formula, symmetry, method, volume per atom [Å^3/atom]
CrFeMnO4, #91, r2SCAN+U, 10.9